| formula | space group | functional | result |
|---|---|---|---|
| cristobalite-type BAsO4 | I-4 | Boltzmann equation in r²SCAN | share of the lattice thermal conductivity that is tunnelling between modes at 300 K by the Boltzmann equation in r2SCAN 0.26 %; ratio of the best direction's lattice thermal conductivity to the worst's at 300 K by the Boltzmann equation in r2SCAN 1.19; lattice thermal conductivity in its worst direction at 300 K by the Boltzmann equation in r2SCAN 35.66 W/(m K); mean width of the phonons, as a share of their frequency, at 300 K by the Boltzmann equation in r2SCAN 0.70 %; mean lattice thermal conductivity at 300 K by the Boltzmann equation in r2SCAN 40.28 W/(m K) |
| orthorhombic YCoAl₂ | Cmcm | isotropic Eliashberg theory in r²SCAN | superconducting temperature by isotropic Eliashberg theory 0.7 K |
| wurtzite-kesterite copper zinc silicon sulfide | - | r²SCAN | magnetic moment 0.00 μB per atom |
| chalcopyrite magnesium silicon arsenide | I4̄2d | HSEsol | electronic permittivity 8.55; lowest optical vibration at Γ 81 cm⁻¹; highest vibration at Γ, with the longitudinal shift 431 cm⁻¹ |
| orthorhombic InS | Pnnm | PBEsol, with HSE06's band energies | acoustic phonons' share of the holes' resistance, to the nearest 5% 5 %; momentum relaxation time of holes 30 fs; hole mobility from full matrix elements, along the best axis 160 cm²/(V s); size of the Seebeck coefficient with 10¹⁸ holes per cm³, by that model 410 μV/K; holes' density-of-states mass on HSE06's bands 0.72 mₑ; weighted hole mobility 75 cm²/(V s) |
| hexagonal Sc₆FeAs₂ (112̄0) surface | P6̄2m | r²SCAN+rVV10 | surface energy 1.27 J/m² |
| antiperovskite Ca₃SnO | Pm3̄m | HSE06 | calculated least direct gap 0.38 eV; calculated band gap with spin-orbit coupling 0.24 eV; density 3.76 g/cm³; energy above competing phases -49 meV/atom |
| orthorhombic Tc₂Co | Cmcm | r²SCAN | magnetic moment 0.00 μB per atom |